Calculated properties

[DFT (r2SCAN)] AlN in P63mc, #186, wurtzite structure, in uniaxial strain normal to (0001), lateral lattice held: true tensile stress (at 16.5% tensile strain) = 41.1 GPa, true tensile stress (at 18% tensile strain) = 39.6 GPa
[RPBE] CaF2 in Fm-3m, #225, fluorite-type structure, in tension along [100], other stresses relaxed: true tensile stress (at 1% tensile strain) = 1.28 GPa, true tensile stress (at 2.5% tensile strain) = 3.14 GPa, true tensile stress (at 5% tensile strain) = 6.11 GPa, true tensile stress (at 7.5% tensile strain) = 8.94 GPa, true tensile stress (at 10% tensile strain) = 11.6 GPa
[RPBE] Mo in Im-3m, #229, in tension along [111], other stresses relaxed (remark: past the first instability in r2SCAN): true tensile stress (at 22.5% tensile strain) = 28.9 GPa, true tensile stress (at 25% tensile strain) = 28.7 GPa, true tensile stress (at 27.5% tensile strain) = 27.9 GPa
[DFT-PBEsol] GaAs in F-43m, ordered alloy with Y on 1 of 8 Ga sites, neutral Ga7YAs8 cell of symmetry F-43m, in tension along [111], other stresses relaxed: true tensile stress (at 13.2% tensile strain) = 8.31 GPa, true tensile stress (at 13.8% tensile strain) = 8.24 GPa, true tensile stress (at 14.4% tensile strain) = 8.09 GPa, true tensile stress (at 15% tensile strain) = 7.73 GPa
[DFT (r2SCAN)] Al2Pt in Fm-3m, #225, fluorite-type structure, in tension along [111], other stresses relaxed: true tensile stress (at 1% tensile strain) = 1.35 GPa, true tensile stress (at 2.5% tensile strain) = 3.13 GPa, true tensile stress (at 5% tensile strain) = 6.17 GPa, true tensile stress (at 7.5% tensile strain) = 8.88 GPa, true tensile stress (at 10% tensile strain) = 11.0 GPa, true tensile stress (at 12.5% tensile strain) = 12.4 GPa
[RPBE] Rh in Fm-3m, #225, under a constant hydrostatic pressure of 4 GPa, in tension along [100], other stresses relaxed, stress and strain counted from the hydrostatic state: true tensile stress (at 1% tensile strain) = 3.02 GPa, true tensile stress (at 2.5% tensile strain) = 7.39 GPa, true tensile stress (at 5% tensile strain) = 14.1 GPa, true tensile stress (at 7.5% tensile strain) = 20.0 GPa, true tensile stress (at 10% tensile strain) = 24.8 GPa
[DFT (r2SCAN)] O2Si in P3121, #152, α-quartz structure, in tension along [2-1-13], other stresses relaxed (remark: the indices depend on the axes' setting, which may be turned 180° about c from the usual one): true tensile stress (at 17.5% tensile strain) = 26.9 GPa, true tensile stress (at 20% tensile strain) = 31.9 GPa, true tensile stress (at 22.5% tensile strain) = 36.7 GPa, true tensile stress (at 25% tensile strain) = 41.2 GPa, true tensile stress (at 27.5% tensile strain) = 45.4 GPa, true tensile stress (at 30% tensile strain) = 49.0 GPa
[DFT-PBEsol] CoSi2 in Fm-3m, #225, fluorite-type structure, in tension along [111], other stresses relaxed: true tensile stress (at 1% tensile strain) = 2.38 GPa, true tensile stress (at 2.5% tensile strain) = 5.64 GPa, true tensile stress (at 5% tensile strain) = 10.1 GPa, true tensile stress (at 7.5% tensile strain) = 12.4 GPa, true tensile stress (at 8.8% tensile strain) = 12.8 GPa, true tensile stress (at 10% tensile strain) = 13.1 GPa
[DFT (r2SCAN)] Si2Ti in Fddd, #70, C54 structure, axes b < a < c, in tension along [110], other stresses relaxed: true tensile stress (at 1% tensile strain) = 2.88 GPa, true tensile stress (at 2.5% tensile strain) = 6.85 GPa, true tensile stress (at 5% tensile strain) = 12.5 GPa, true tensile stress (at 7.5% tensile strain) = 16.9 GPa, true tensile stress (at 10% tensile strain) = 20.1 GPa, true tensile stress (at 12.5% tensile strain) = 22.2 GPa
[DFT (r2SCAN)] GaN in P63mc, #186, ordered alloy with Fe substituting for 1 of 8 Ga atoms, wurtzite structure, neutral Ga7FeN8 cell of symmetry P3m1, in tension along [0001], other stresses relaxed: true tensile stress (at 13.9% tensile strain) = 34.1 GPa, true tensile stress (at 15% tensile strain) = 33.6 GPa, true tensile stress (at 15.6% tensile strain) = 33.3 GPa, true tensile stress (at 16.2% tensile strain) = 32.1 GPa, true tensile stress (at 17.5% tensile strain) = 28.7 GPa
[RPBE] Al in Fm-3m, #225, under a constant hydrostatic pressure of 4 GPa, in tension along [100], other stresses relaxed, stress and strain counted from the hydrostatic state (remark: past the first instability in r2SCAN): true tensile stress (at 20% tensile strain) = 12.4 GPa, true tensile stress (at 22.5% tensile strain) = 13.4 GPa, true tensile stress (at 25% tensile strain) = 14.2 GPa, true tensile stress (at 27.5% tensile strain) = 14.9 GPa, true tensile stress (at 30% tensile strain) = 15.3 GPa, true tensile stress (at 32.5% tensile strain) = 15.6 GPa
[DFT-PBEsol] NTi in Fm-3m, #225, in uniaxial strain normal to (110), lateral lattice held (remark: past the first instability in r2SCAN): true tensile stress (at 27% tensile strain) = 60.0 GPa, true tensile stress (at 30% tensile strain) = 60.2 GPa, true tensile stress (at 33% tensile strain) = 60.1 GPa, true tensile stress (at 36% tensile strain) = 59.6 GPa, true tensile stress (at 39% tensile strain) = 59.0 GPa
[DFT (r2SCAN)] C in Fd-3m, #227, in tension along [210], other stresses relaxed: true tensile stress (at 15% tensile strain) = 114.0 GPa, true tensile stress (at 17.5% tensile strain) = 121.9 GPa
[DFT-PBEsol] Ru in P63/mmc, #194, under a constant hydrostatic pressure of 8 GPa, in tension along [0001], other stresses relaxed, stress and strain counted from the hydrostatic state (remark: past the first instability in r2SCAN): true tensile stress (at 10% tensile strain) = 49.6 GPa, true tensile stress (at 12.5% tensile strain) = 56.3 GPa, true tensile stress (at 15% tensile strain) = 59.8 GPa, true tensile stress (at 17.5% tensile strain) = 60.7 GPa, true tensile stress (at 20% tensile strain) = 60.7 GPa, true tensile stress (at 22.5% tensile strain) = 60.2 GPa
[DFT (r2SCAN)] InP in F-43m, #216, in tension along [110], other stresses relaxed: true tensile stress (at 1% tensile strain) = 0.92 GPa, true tensile stress (at 2.5% tensile strain) = 2.20 GPa, true tensile stress (at 5% tensile strain) = 4.17 GPa, true tensile stress (at 7.5% tensile strain) = 5.91 GPa, true tensile stress (at 10% tensile strain) = 7.40 GPa, true tensile stress (at 12.5% tensile strain) = 8.64 GPa
[DFT (r2SCAN)] Pt in Fm-3m, in tension along [110], other stresses relaxed (remark: a lower, probably false magnetic state was set aside; sensitive to the electronic smearing): true tensile stress (at 1% tensile strain) = 1.06 GPa, true tensile stress (at 1.75% tensile strain) = 1.50 GPa, true tensile stress (at 2.1% tensile strain) = 1.62 GPa, true tensile stress (at 2.5% tensile strain) = 1.69 GPa, true tensile stress (at 3% tensile strain) = 1.71 GPa, true tensile stress (at 3.8% tensile strain) = 1.65 GPa
[DFT-PBEsol] Si in Fd-3m, under a constant hydrostatic pressure of 8 GPa, in tension along [111], other stresses relaxed, stress and strain counted from the hydrostatic state: true tensile stress (at 22.5% tensile strain) = 25.7 GPa
[DFT (r2SCAN)] Ti in P63/mmc, #194, in tension along [0001], other stresses relaxed (remark: in r2SCAN the structure is unstable, or nearly so, even before it's strained; sensitive to the electronic smearing): true tensile stress (at 15% tensile strain) = 17.0 GPa, true tensile stress (at 17.5% tensile strain) = 17.6 GPa, true tensile stress (at 20% tensile strain) = 18.4 GPa, true tensile stress (at 22.5% tensile strain) = 19.4 GPa, true tensile stress (at 25% tensile strain) = 20.6 GPa, true tensile stress (at 27.5% tensile strain) = 21.8 GPa
[RPBE] Si2W in I4/mmm, #139, C11b structure, in uniaxial strain normal to (001), lateral lattice held: true tensile stress (at 1.2% tensile strain) = 5.87 GPa, true tensile stress (at 3% tensile strain) = 13.4 GPa, true tensile stress (at 6% tensile strain) = 22.9 GPa, true tensile stress (at 9% tensile strain) = 29.5 GPa
[DFT-PBEsol] CdTe in F-43m, #216, in tension along [110], other stresses relaxed: true tensile stress (at 25% tensile strain) = 4.58 GPa
[optB88-vdW] WSe2 in P63/mmc, 2H polytype, in tension along [0001], other stresses relaxed: true tensile stress (at 1% tensile strain) = 0.42 GPa, true tensile stress (at 2.5% tensile strain) = 0.88 GPa, true tensile stress (at 5% tensile strain) = 1.41 GPa, true tensile stress (at 7.5% tensile strain) = 1.67 GPa, true tensile stress (at 8.8% tensile strain) = 1.73 GPa, true tensile stress (at 10% tensile strain) = 1.76 GPa
[DFT (r2SCAN)] LiO3Ta in R3c, #161, LiNbO3-type structure, in uniaxial strain normal to (0001), lateral lattice held (remark: past the first instability in r2SCAN): true tensile stress (at 12% tensile strain) = 25.7 GPa, true tensile stress (at 15% tensile strain) = 28.9 GPa, true tensile stress (at 16.8% tensile strain) = 30.3 GPa, true tensile stress (at 17.5% tensile strain) = 30.7 GPa, true tensile stress (at 18% tensile strain) = 30.9 GPa, true tensile stress (at 18.4% tensile strain) = 29.7 GPa
[DFT (r2SCAN)] NNb in Fm-3m, #225, in tension along [111], other stresses relaxed (remark: in r2SCAN the structure is unstable, or nearly so, even before it's strained): true tensile stress (at 30% tensile strain) = 71.6 GPa, true tensile stress (at 32.5% tensile strain) = 78.1 GPa, true tensile stress (at 35% tensile strain) = 84.0 GPa, true tensile stress (at 37.5% tensile strain) = 89.2 GPa, true tensile stress (at 40% tensile strain) = 93.6 GPa, true tensile stress (at 42.5% tensile strain) = 97.1 GPa
[RPBE] HfN in Fm-3m, #225, in tension along [100], other stresses relaxed (remark: past the first instability in r2SCAN): true tensile stress (at 8.8% tensile strain) = 24.9 GPa, true tensile stress (at 10% tensile strain) = 25.0 GPa, true tensile stress (at 12.5% tensile strain) = 24.8 GPa, true tensile stress (at 15% tensile strain) = 23.8 GPa